Simulation summary

The (100) surface plane of Y-Rh-Sn compound YRh2Sn in I4/mmm (thickness t = 6.7 Å) was studied in r²SCAN, where its E_surf equals 1.28 J/m^2. potassium strontium indium bromide (KSr2InBr6) in R3 was studied in GGA-PBEsol, where its calculated largest energy gap near the Fermi level equals 3.476 eV and its calculated E_gap (HOMO-LUMO) equals 3.476 eV. Within r²SCAN, a Hf atom occupying a Ca lattice site in Ca-Mg-Sn compound CaMgSn6 in P4/mmm (1 out of 4) is found to have a substitutional energy of 1.46 eV. ordered K0.5Na0.5CuTe in P-3m1 was studied in GGA-PBEsol, where its softest optical mode frequency at q = 0 (negative if unstable) equals 40.85 cm-1. Th9Li18As16Se2 in R3m (dopants on mutually distant sites) was studied in r²SCAN+D4 (remark: doubtful: it includes the strain energy of another functional's geometry), where its pair interaction energy (negative = attractive) equals 0.062 eV. A Rh atom occupying a P lattice site (site 1 of 5) in beryllium phosphide (BeP2) in C2/c (1 out of 16) was studied in GGA-PBEsol, where its substitutional energy equals 1.39 eV. Within HSE06, a (001)-oriented InSeO3F surface in P-1 (thickness t = 6.5 Å) is found to have a calculated band gap of 4.82 eV. Within HSE12, an As atom occupying a N lattice site in calcium palladium nitride (Ca4PdN2) in Cmcm (12.5% As doping) is found to have a calculated largest energy gap near the Fermi level of 0.600 eV and a calculated E_gap (HOMO-LUMO) of 0.600 eV. Within rev-vdW-DF2, the (110) surface plane of titanium hafnium niobium carbide (TiHfNbC3) in I4mm (thickness t = 8.9 Å) is found to have a near-Fermi-level density of states (DOS, window half-width ≈ 0.2 eV) of 0.239 states/eV per atom. The (11-20) surface plane of Ru-Co-Ni-Al compound Ru2CoNi2Al3 in R3m (thickness t = 4.1 Å) was studied in r²SCAN, where its average nearest-neighbour interatomic distance equals 2.451 Å, its geometric slab thickness excluding atomic radii equals 2.253 Å and its minimum interatomic distance equals 2.391 Å. Within optB86b-vdW, neutral O at an interstitial site in ordered In0.5Ga0.5Se0.875Te0.125 in Pm (32-atom cell, μi = μi(pure element)) (remark: doubtful: it includes the strain energy of another functional's geometry) is found to have an energy of formation of -2.24 eV. The (100) surface plane of yttrium scandium arsenide (Y4ScAs5) in I4/m (thickness t = 9.0 Å) was studied in HSE06, where its ionization potential equals 4.29 eV. ScV2B6 in P6/mmm was studied in SevenNet-l3i5 (machine-learned potential), where its G_Hill equals 157.7 GPa, its VRH Young's modulus equals 392.6 GPa, its elastic constant C11 equals 531.2 GPa, its elastic constant C12 equals 173.2 GPa, its elastic constant C13 equals 135.2 GPa and its elastic constant C33 equals 389.9 GPa. The (010) surface of Ba2ZnAsSb in P21/m (11.5 Å film) was studied in HISS, where its ionization potential equals 4.01 eV. the Sc-Pd-Ag compound Sc2PdAg in P4/mmm was studied in LDA, where its near-Fermi-level density of states (DOS, window half-width ≈ 0.2 eV) equals 0.892 states/eV per atom and its mean Fermi velocity ⟨vF⟩ equals 4.313 10⁵ m/s. A Se atom occupying an O lattice site (next to 2 Ge and 1 Ti) in TiGeO4 in Pmc2_1 (1 out of 16) was studied in vdW-DF2, where its calculated largest energy gap near the Fermi level equals 2.213 eV and its calculated E_gap (HOMO-LUMO) equals 2.213 eV.